{"compound": "breakdown of Mo(C6H6)(CO)* into Mo(CO)* and C6H6* on an Mo(110) surface carrying a preadsorbed O layer of 8.0 atoms per nm²", "system": "lateral cell area: 1.12 nm²", "method": "harmonic transition-state theory on RPBE//rev-vdW-DF2", "remark": "the layer rearranges into a higher form than its reference, and a lower one may exist; the barrier may be too high, as the path starts above the reactants' lowest state; only an estimate, as no saddle converged", "log10(kf/s⁻¹) at 200 °C": -12.6, "log10(kf/s⁻¹) at 300 °C": -8.1, "log10(kf/s⁻¹) at 400 °C": -5.0, "log10 of the site-normalized backward rate constant in s⁻¹ at unit coverages, 300 °C": 2.4}
{"compound": "AlHCl* → AlCl* + H* on Cu(111)", "method": "harmonic transition-state theory on r2SCAN+rVV10//rev-vdW-DF2", "remark": "the same calculation in rev-vdW-DF2 missed its lab check on barriers", "log10(kf/s⁻¹) at 200 °C": 12.7, "log10(kf/s⁻¹) at 300 °C": 12.8, "log10(kf/s⁻¹) at 400 °C": 12.8, "log10 of the site-normalized backward rate constant in s⁻¹ at unit coverages, 300 °C": 10.6}
{"compound": "reaction chain-C6* → CCCCC* + C* on Si-terminated MnP-type RhSi(011) (axes b < a < c)", "system": "chain-C6: a chain of bare carbon atoms", "method": "harmonic transition-state theory on optB88-vdW//rev-vdW-DF2", "remark": "the same calculation in rev-vdW-DF2 missed its lab check on barriers", "log10(kf/s⁻¹) at 200 °C": -8.8, "log10(kf/s⁻¹) at 300 °C": -5.0, "log10(kf/s⁻¹) at 400 °C": -2.3, "log10 of the site-normalized backward rate constant in s⁻¹ at unit coverages, 300 °C": 4.1}
{"compound": "reaction SiC* → C* + Si* on Si-terminated C54-TiSi2(111)", "method": "harmonic transition-state theory on optB88-vdW//rev-vdW-DF2", "remark": "the same calculation in rev-vdW-DF2 missed its lab check on barriers", "log10(kf/s⁻¹) at 200 °C": 0.5, "log10(kf/s⁻¹) at 300 °C": 2.6, "log10(kf/s⁻¹) at 400 °C": 4.2}
{"compound": "SiHOH(ads) → OH(ads) + SiH(ads) on Ru(10-11)", "method": "harmonic transition-state theory on RPBE//rev-vdW-DF2", "log10(kf/s⁻¹) at 200 °C": 2.3, "log10(kf/s⁻¹) at 300 °C": 4.0, "log10(kf/s⁻¹) at 400 °C": 5.2, "log10 of the site-normalized backward rate constant in s⁻¹ at unit coverages, 300 °C": 6.2}
{"compound": "breakdown of RhCl(PF3)2* into RhCl(PF3)* and PF3* on an Rh(111) surface carrying a preadsorbed Si layer of 10.2 atoms per nm²", "system": "lateral cell area: 1.57 nm²", "method": "harmonic transition-state theory on RPBE//rev-vdW-DF2", "remark": "an adsorbed state may be short-lived; it may split as it lands; the surface itself rearranges; only an estimate, as no saddle converged; may be too fast, as any rise to the separated fragments isn't counted", "log10(kf/s⁻¹) at 200 °C": 4.3, "log10(kf/s⁻¹) at 300 °C": 5.7, "log10(kf/s⁻¹) at 400 °C": 6.6}
{"compound": "CH3O* → HCHO* + H* on Ir(211)", "method": "harmonic transition-state theory on RPBE//rev-vdW-DF2", "log10(kf/s⁻¹) at 200 °C": 9.3, "log10(kf/s⁻¹) at 300 °C": 9.9, "log10(kf/s⁻¹) at 400 °C": 10.3, "log10 of the site-normalized backward rate constant in s⁻¹ at unit coverages, 300 °C": 5.1}
{"compound": "the reaction Ta(CH3)3Cl2* + AlH2* → Ta(CH3)3Cl* + AlH2Cl* on Al-terminated Al3Ta(110)", "method": "harmonic transition-state theory on rev-vdW-DF2", "remark": "this method missed its lab check on barriers; an adsorbed state has a lower form, perhaps behind a barrier; the path may rise further; only an estimate, as no saddle converged", "log₁₀(k1/s⁻¹), forward step, per site with θ = 1 for each adsorbed reactant, T = 200 °C": 9.6, "log₁₀(k1/s⁻¹), forward step, per site with θ = 1 for each adsorbed reactant, T = 300 °C": 9.8, "log₁₀(k1/s⁻¹), forward step, per site with θ = 1 for each adsorbed reactant, T = 400 °C": 10.0}